DFT results

r²SCAN-L predicts that an As dopant on an O site (As_{O}) (site 2 of 3) in Ruddlesden–Popper Ti2Sr3O7 (1 out of 14) has a total magnetic moment per cell of 1.002 μ_B and a largest local magnetic moment (spin contribution) of 0.359 μ_B. GGA-PBEsol predicts that the (110) surface of tetragonal Al5Co4Nb (P4/mmm, #123) (8.0 Å thick film) has a N(E) within ~0.2 eV of EF of 0.704 states/eV per atom. HSE gives Ga substituting for Cu in SrCu3O4 (Pm-3n) (1 in 12) a N(E) within ~0.4 eV of EF of 0.276 states/eV per atom. HSE gives a F dopant on an O site (F_{O}) (5-fold site) in orthorhombic ReCs3O4 (Imm2, #44) (1 out of 16) a theoretical largest Eg near the Fermi energy of 2.817 eV, a theoretical HOMO-LUMO gap of 2.817 eV, a total magnetic moment per cell of 1 μ_B and a largest local magnetic moment (spin contribution) of 0.442 μ_B. HSE predicts that the (11-20) surface of CoNiCu2 (R-3m) (6.2 Å film) has a theoretical band gap of 0.00 eV. SevenNet-l3i5 (machine-learned potential) predicts that Na4H8InBO8Cl2 (P-4m2) has a cell volume per atom of 12.2 A^3/atom. PBEsol+DMFT gives a two-dimensional structure of monoclinic PtCoSe4 (P2/m, #10) (N = 2 layers) a largest paramagnetic-state d-shell local moment at long times of 0.134 μ_B, a largest instantaneous d-shell moment m_inst of 1.336 μ_B and a quasi-particle mass in units of the bare band mass of 1.100. HSE gives the (101) surface of tetragonal MgBa (P4/mmm, #123) (12.1 Å thick film) (remark: doubtful: it includes the strain energy of another functional's geometry) a surface energy σ of 0.41 J/m². r²SCAN+rVV10 predicts that Cr substituting for Mn in MnBiAsO5 (P-1) (1 in 4) (remark: doubtful: it includes the strain energy of another functional's geometry) has a ΔE_sub of 0.66 eV. r²SCAN+rVV10 gives the (110) surface of cubic ZnAu2Mn (Fm-3m, #225) (4.4 Å thick film) (remark: doubtful) a spin polarisation of the electronic states near the Fermi level of -22.59 %. GGA-PBEsol predicts that BaGa2O4 (Fd-3m) has an average electron effective mass of 0.28 m0. HISS gives the (101) surface of tetragonal Ag3Pt2 (I4/mmm, #139) (8.3 Å thick film) a vacuum work function of 4.62 eV. HSE gives monoclinic Zn2Cd3MgTe6 (Cm, #8) a ρ of 5.294 g/cm³, an average nearest-neighbor distance of 2.732 Å, an a-axis length of 16.80 Å, a b of 4.516 Å, a lattice parameter c of 10.80 Å and a lattice angle β of the conventional cell of 105.7 °. PET-OMat-S (machine-learned potential) gives Mn2FePtNi2 (P4mm) an incompressibility of 175 GPa. HSE06+D3 predicts that a two-dimensional structure of triclinic SiAsS (P-1, #2) (N = 2 layers) has an average nearest-neighbor distance of 2.226 Å, a z_max − z_min of the atomic positions of 8.409 Å and an average spacing between adjacent layers of 5.632 Å. PET-OMat-S (machine-learned potential) predicts that cubic ZnAgCr4S8 (F-43m, #216) has a formation energy per atom of -0.67 eV/atom.